Simulation summary

an As vacancy near the interface of pseudomorphic Al0.25Ga0.75As on GaAs(001), 3.5 Å into the GaAs from interface 1, at a site bonded to 4 Ga / HISS (remark: one site in one model; the same calculation in HSE06 missed its lab check) / Et − Ev (+3/+1), GaAs 0.17 eV / Et − Ev (+1/-1), GaAs 0.96 eV